HSE06 run on orthorhombic BaMg₂O₃ (space group No. 71) finished: calculated band gap = 4.7 eV
r2SCAN run on orthorhombic CaPbSr (space group No. 62) finished: calculated band gap = 0.6 eV
GW (G₀W₀@r2SCAN) run on monoclinic CF₄ (space group No. 15) finished: calculated band gap = 15.6 eV
r2SCAN run on monoclinic Au₂Se₃Si (space group No. 14) finished: calculated band gap = 1.7 eV
an optimally tuned hybrid with spin-orbit coupling run on orthorhombic Br₂S₂ (space group No. 41) finished: calculated band gap = 3.9 eV
HSE06 run on Li2Cu5Si4O14 (space group P-1) finished: calculated band gap = 4.1 eV
HSE06 run on Sc7In3N2 (space group Cmmm) finished: calculated band gap = 0.0 eV
r2SCAN run on Ruddlesden-Popper Fe₂O₆Sr₃ (space group No. 139) finished: calculated band gap = 1.9 eV